Simulation summary

r²SCAN gives monoclinic Ag2ZrB2O6 (C2/m) a principal component of the electric field gradient at the boron site of 2.70 ×10²¹ V/m², a (Vxx − Vyy)/Vzz at the B site of 0.08, an unsigned quadrupole coupling constant (QCC) of B of 2.65 MHz and a highest nuclear quadrupole resonance frequency of boron of 1.33 MHz.
r²SCAN gives orthorhombic Al2Sr3Ge3 (Cmcm) a principal component of the electric field gradient at the aluminum site of 0.76 ×10²¹ V/m², a (Vxx − Vyy)/Vzz at the Al site of 0.83, an unsigned quadrupole coupling constant (QCC) of Al of 2.71 MHz and a highest nuclear quadrupole resonance frequency of aluminum of 0.737 MHz.
r²SCAN gives rhombohedral MoTi3C4 (R-3m) a principal component of the electric field gradient at the molybdenum site of -4.98 ×10²¹ V/m², a (Vxx − Vyy)/Vzz at the Mo site of 0.00, an unsigned quadrupole coupling constant (QCC) of Mo of 2.65 MHz and a highest nuclear quadrupole resonance frequency of molybdenum of 0.795 MHz.
r²SCAN predicts that orthorhombic Ir3Mo2B5 (Imm2) has a principal component of the electric field gradient at the molybdenum site of 5.14 ×10²¹ V/m², a (Vxx − Vyy)/Vzz at the Mo site of 0.90, an unsigned quadrupole coupling constant (QCC) of Mo of 2.74 MHz and a highest nuclear quadrupole resonance frequency of molybdenum of 0.735 MHz.
r2SCAN+rVV10 gives BaYAlS4 (P21/m) a principal component of the electric field gradient at the barium site of -7.94 ×10²¹ V/m², a (Vxx − Vyy)/Vzz at the Ba site of 0.16, an unsigned quadrupole coupling constant (QCC) of Ba of 45.3 MHz, a highest nuclear quadrupole resonance frequency of barium of 22.8 MHz, a principal component of the electric field gradient at the yttrium site of 6.91 ×10²¹ V/m² and a (Vxx − Vyy)/Vzz at the Y site of 0.91.
r²SCAN predicts that FeIr2 (I4/mmm) has a principal component of the electric field gradient at the iron site of -2.02 ×10²¹ V/m² and a (Vxx − Vyy)/Vzz at the Fe site of 0.90.
r²SCAN predicts that orthorhombic CuSc2B6 (Pbam) has a principal component of the electric field gradient at the copper site of -1.58 ×10²¹ V/m², a (Vxx − Vyy)/Vzz at the Cu site of 0.76, an unsigned quadrupole coupling constant (QCC) of Cu of 8.41 MHz and a highest nuclear quadrupole resonance frequency of copper of 4.59 MHz.
r²SCAN predicts that tetragonal Ga5RhY (P4/mmm) has a principal component of the electric field gradient at the yttrium site of -1.73 ×10²¹ V/m² and a (Vxx − Vyy)/Vzz at the Y site of 0.00.
r²SCAN predicts that Mg2SnN (P63/mmc) has a principal component of the electric field gradient at the magnesium site of 1.61 ×10²¹ V/m², a (Vxx − Vyy)/Vzz at the Mg site of 0.00, an unsigned quadrupole coupling constant (QCC) of Mg of 7.73 MHz, a highest nuclear quadrupole resonance frequency of magnesium of 2.32 MHz, a principal component of the electric field gradient at the tin site of -24.5 ×10²¹ V/m² and a (Vxx − Vyy)/Vzz at the Sn site of 0.00.
r²SCAN gives tetragonal GaZn4Au3La2 (P-4m2) a principal component of the electric field gradient at the lanthanum site of 5.77 ×10²¹ V/m², a (Vxx − Vyy)/Vzz at the La site of 0.12, an unsigned quadrupole coupling constant (QCC) of La of 28.7 MHz, a highest nuclear quadrupole resonance frequency of lanthanum of 6.15 MHz, a principal component of the electric field gradient at the gallium site of -7.48 ×10²¹ V/m² and a (Vxx − Vyy)/Vzz at the Ga site of 0.00.
r2SCAN+rVV10 gives orthorhombic TiMnRb2S4 (Fddd) a principal component of the electric field gradient at the sulfur site of 2.12 ×10²¹ V/m², a (Vxx − Vyy)/Vzz at the S site of 0.01, an unsigned quadrupole coupling constant (QCC) of S of 3.56 MHz and a highest nuclear quadrupole resonance frequency of sulfur of 1.78 MHz.
r²SCAN gives tetragonal Rh3RuLa2As4 (P-4m2) a principal component of the electric field gradient at the lanthanum site of 0.41 ×10²¹ V/m², a (Vxx − Vyy)/Vzz at the La site of 0.87, an unsigned quadrupole coupling constant (QCC) of La of 2.03 MHz, a highest nuclear quadrupole resonance frequency of lanthanum of 0.399 MHz, a principal component of the electric field gradient at the ruthenium site of -5.64 ×10²¹ V/m² and a (Vxx − Vyy)/Vzz at the Ru site of 0.00.